{"compound": "amorphous SiO2 with 4.1 OH per nm²", "system": "reaction O-H* + Co(iPr-amd)2 → O-Co(iPr-amd)* + HiPr-amd (Co(iPr-amd)2 = bis(N,N'-diisopropylacetamidinato)cobalt) at a full inhibitor layer of (dimethylamino)trimethylsilane (bound by SiMe3(NMe2) + H* → SiC3H9* + C2H7N; 2.8 per nm²), less one molecule per cell,, 1.45 nm² cell", "method": "r²SCAN+rVV10", "remark": "one patch of a glass that a learned potential made; the slab has a lower form", "TS bond length of the reacting H–N pair [angstrom]": 1.25, "TS bond length of the reacting Co–O pair [angstrom]": 2.67, "TS bond length of the reacting O–H pair [angstrom]": 1.24, "shorter of the two reacting Co-N distances at the TS [angstrom]": 1.95, "longer reacting Co-N distance at the transition state [angstrom]": 2.39}
{"compound": "clean copper (111) surface", "system": "dicobalt hexacarbonyl tert-butylacetylene adsorbed on a full inhibitor layer of aniline (bound by aniline → C6H6N* + ½ H2; 5.4 per nm²), A = 1.48 nm² per cell", "method": "optB88-vdW//r²SCAN+rVV10", "remark": "not checked against measurements", "ΔE_ads for the molecularly adsorbed state (negative = stable) [eV]": -0.89}
{"compound": "amorphous HfO₂ with 6.7×10¹⁴ OH/cm²", "system": "reaction O-H* + Hf(NEtMe)4 → O-Hf(NEtMe)3* + HNEtMe (Hf(NEtMe)4 = tetrakis(ethylmethylamido)hafnium), A = 1.19 nm² per cell", "method": "optB88-vdW//r²SCAN+rVV10", "remark": "r2SCAN+rVV10 missed its lab check on barriers; one patch of a glass that a learned potential made", "E_TS relative to the separated reactants [eV]": -2.18}
{"compound": "clean TiN (100) facet", "system": "reaction Mo(cht)(CO)3 → C10H7MoO3* + H* (by C-H scission, on the surface's metal atoms; Mo(cht)(CO)3 = tricarbonyl(cycloheptatriene)molybdenum) at a full inhibitor layer of 3-hexyne (bound by hexyne → C6H9* + ½ H2; 2.8 per nm²), less one molecule per cell,, 1.78 nm² supercell, gas pressure 10 Pa", "method": "transition-state theory on optB88-vdW//r²SCAN+rVV10", "remark": "not checked against measurements; from a constrained structure, not a true saddle; its electronic state is in doubt; other bonds change too; with estimated vibrations", "Arrhenius E_a of the reaction from the adsorbed state at 250 °C [eV]": 1.61, "log10[k(250 °C)/s⁻¹] for the adsorbed precursor state reacting": -2.4}
{"compound": "bare W(110)", "system": "reaction Hf(NEtMe)4 → Hf(NEtMe)3* + NEtMe* (Hf(NEtMe)4 = tetrakis(ethylmethylamido)hafnium) at a full inhibitor layer of butanethiol (bound by BuSH → C4H9S* + ½ H2; 6.1 per nm²), 1.48 nm² cell", "method": "rev-vdW-DF2//r²SCAN+rVV10", "remark": "not checked against measurements; a surface atom is drawn up, over an unknown barrier; from a constrained structure, not a true saddle", "E_TS relative to the separated reactants [eV]": 10.12, "surface reaction barrier starting from the adsorbed state [eV]": 10.63, "ΔE‡ shift of the TS level by the inhibitor (inhibited − uninhibited, best site on each) [eV]": 12.83}
{"compound": "clean molybdenum (110) surface", "system": "dicarbonyl(methylcyclopentadienyl)(nitrosyl)molybdenum adsorbed on a full inhibitor layer of aniline (bound by aniline → C6H6N* + ½ H2; 2.6 per nm²), A = 1.54 nm² per cell", "method": "r²SCAN+rVV10", "remark": "not checked against measurements", "ΔE_ads for the molecularly adsorbed state (negative = stable) [eV]": -0.75}
{"compound": "amorphous MoO3 with 4.1 OH per nm² (a model of molybdenum's native oxide)", "system": "tricarbonyl(trimethylenemethane)ruthenium adsorbed on a full inhibitor layer of butylphosphonic acid (bound by BuPO3H2 + OH* → PC4H10O3* + H2O; 3.4 per nm²), 1.46 nm² cell", "method": "r²SCAN+rVV10", "remark": "not checked against measurements; one patch of a glass that a learned potential made", "ΔE_ads for the molecularly adsorbed state (negative = stable) [eV]": -0.54}
{"compound": "hydroxylated monoclinic ZrO2(-111), with 4.5 bridging OH per nm², carrying the product of O-H* + MoO2(acac)2 → O-MoO2(acac)* + Hacac", "system": "reaction MoO2(acac)* + H2 → MoHO(OH)(acac)*, 1.33 nm² cell", "method": "optB88-vdW//r²SCAN+rVV10", "remark": "not checked against measurements", "surface reaction barrier starting from the adsorbed state [eV]": 1.52, "E_TS relative to the separated reactants [eV]": 1.35, "final-state energy with products adsorbed, relative to reactants at infinite separation [eV]": 0.51}
{"compound": "amorphous Si₃N₄ surface with 4.3 NH₂ nm⁻² and 4.3 NH nm⁻²", "system": "reaction N-H* + Ru(EtCp)(NC4H4) → N-Ru(NC4H4)* + EtCpH (Ru(EtCp)(NC4H4) = (ethylcyclopentadienyl)(pyrrolyl)ruthenium), 1.16 nm² supercell, gas pressure 10 Pa", "method": "transition-state theory on optB88-vdW//r²SCAN+rVV10", "remark": "r2SCAN+rVV10 missed its lab check on sticking probabilities; its edge-sharing tetrahedra may be unusually reactive; one patch of a glass that a learned potential made; the slab has a lower form", "log10[k(250 °C)/s⁻¹] for the adsorbed precursor state reacting": -3.6}
{"compound": "ZnO(0001) (wurtzite, hydroxylated, bridging OH 5.6/nm²)", "system": "MoO2Cl2 adsorbed on a full inhibitor layer of butanethiol (bound by BuSH + OH* → C4H9S* + H2O; 5.5 per nm²), A = 1.44 nm² per cell", "method": "HSE06-D3(BJ)//r²SCAN+rVV10", "remark": "not checked against measurements; the polar slab has an unscreened field", "ΔE_ads for the molecularly adsorbed state (negative = stable) [eV]": -0.37}
{"compound": "clean cobalt (0001) surface", "system": "reaction MoCl5 → MoCl4* + Cl* at a full inhibitor layer of butylphosphonic acid (bound by BuPO3H2 → PC4H10O3* + ½ H2; 5.4 per nm²), 1.47 nm² supercell, gas pressure 10 Pa", "method": "transition-state theory on rev-vdW-DF2//r²SCAN+rVV10", "remark": "not checked against measurements; a surface atom is drawn up, over an unknown barrier; an upper limit; from a constrained structure, not a true saddle; the adsorbed precursor is ionized, so this holds only at about one per cell; the final products' energy is unknown; the true top may be higher; with estimated vibrations", "base-10 logarithm of the per-site net rate in s⁻¹ at 250 °C, assuming no competing reactions": -38.3, "base-10 logarithm of the per-site net rate in s⁻¹ at 400 °C, assuming no competing reactions": -30.0, "base-10 logarithm of the per-site net rate in s⁻¹ at 550 °C, assuming no competing reactions": -24.7}
{"compound": "clean ruthenium (0001) surface", "system": "RuO4 adsorbed on a full inhibitor layer of butyltrihydroxysilane (bound by Si(nBu)(OH)3 → SiC4H11O3* + ½ H2; 5.1 per nm²), less one molecule per cell,, A = 1.57 nm² per cell", "method": "rev-vdW-DF2//r²SCAN+rVV10", "remark": "not checked against measurements; the adsorbed precursor is ionized, so this holds only at about one per cell; the reference layer relaxed to a lower form", "ΔE_ads for the molecularly adsorbed state (negative = stable) [eV]": -1.01}
{"compound": "amorphous Al₂O₃ with 7.2×10¹⁴ OH/cm²", "system": "reaction O-[C3H9Si]* + MoO2(acac)2 → O-MoO(acac)2(O[C3H9Si])* (MoO2(acac)2 = bis(acetylacetonato)dioxomolybdenum) at a full inhibitor layer of (dimethylamino)trimethylsilane (bound by SiMe3(NMe2) + H* → SiC3H9* + C2H7N; 2.7 per nm²), 1.11 nm² supercell, gas pressure 10 Pa", "method": "transition-state theory on ωB97M-V//r²SCAN+rVV10", "remark": "not checked against measurements; one patch of a glass that a learned potential made; the slab has a lower form; with estimated vibrations", "log10[k(250 °C)/s⁻¹] for the adsorbed precursor state reacting": -7.5}
{"compound": "Cu(111) (clean) vs. a-Ta₂O₅ (4.7 OH nm⁻²)", "system": "initial uptake of bis(cyclopentadienyl)dimethylhafnium with no inhibitor, precursor partial pressure 10 Pa", "method": "transition-state theory on optB88-vdW//r²SCAN+rVV10 (no better than guessing on published processes)", "remark": "r2SCAN+rVV10 missed its lab check on sticking probabilities; first steps on ideal surfaces, not a film's selectivity; one patch of a glass that a learned potential made; the limits are for a further step that takes 1 s or no time; the slab has a lower form; this approach missed its lab check on selectivity; uptake on Cu(111) may be too high; uptake on Ta2O5 may be too high", "lower limit of the common logarithm of the Cu(111)-to-Ta₂O₅ uptake-rate ratio at 150 °C": -9.4, "lower limit of the common logarithm of the Cu(111)-to-Ta₂O₅ uptake-rate ratio at 250 °C": -8.5, "lower limit of the common logarithm of the Cu(111)-to-Ta₂O₅ uptake-rate ratio at 350 °C": -7.8, "upper limit of the common logarithm of the uptake rate on Cu(111) divided by that on Ta₂O₅, 150 °C": -5.5, "upper limit of the common logarithm of the uptake rate on Cu(111) divided by that on Ta₂O₅, 250 °C": -5.6, "upper limit of the common logarithm of the uptake rate on Cu(111) divided by that on Ta₂O₅, 350 °C": -5.6}
{"compound": "Si(100)-(2×1), with one Cl on each dimer atom", "system": "reaction Hf(MeCp)2Me(OMe) → HfC13H17O(Cl)* + CH3* (in which the surface's Si-Cl bond parts, with what it took from the surface in brackets; Hf(MeCp)2Me(OMe) = methoxo(methyl)bis(methylcyclopentadienyl)hafnium), 1.18 nm² cell, gas at 10 Pa", "method": "transition-state theory on rev-vdW-DF2//r²SCAN+rVV10", "remark": "this method missed its lab check on sticking probabilities; a product has no bond to the surface, and might desorb; with estimated vibrations", "base-10 logarithm of the per-site net rate in s⁻¹ at 150 °C, assuming no competing reactions": -17.1, "base-10 logarithm of the per-site net rate in s⁻¹ at 250 °C, assuming no competing reactions": -14.4, "base-10 logarithm of the per-site net rate in s⁻¹ at 350 °C, assuming no competing reactions": -12.5, "base-10 logarithm of the per-site net rate in s⁻¹ at 450 °C, assuming no competing reactions": -11.1}
{"compound": "H-capped germanium (100)-(2×1) surface, one H on each atom of the dimers", "system": "reaction AsH3 → AsH2* + H*, A = 1.28 nm² per cell", "method": "rev-vdW-DF2//r²SCAN+rVV10", "remark": "not checked against measurements", "final-state energy with products adsorbed, relative to reactants at infinite separation [eV]": 0.38}